Simulation summary

We ran HSE06 on Ba1 O7 Si3 (Ama2, orthorhombic) and found that its theoretical band gap is 6.64 eV.